DFT results

ωB97M-V/SMD//B3LYP-D4 with no outer waters gives aqueous [TiO(CH4N2O)(OH)2(H2O)2] (distorted octahedral, singlet, ligand bound by 1 carbonyl O; ligand, in any protonation state: urea) a Wiberg bond order from Ti to the ligand's carbonyl O of 0.34, a Wiberg bond index (WBI) of the Ti–oxo bond of 1.78, a WBI_min(Ti–OH) of 0.76, a highest WBI among the Ti–OH bonds of 0.79, a lowest Ti–O(H2O) WBI of 0.12 and a max. WBI(Ti–OH2) of 0.23.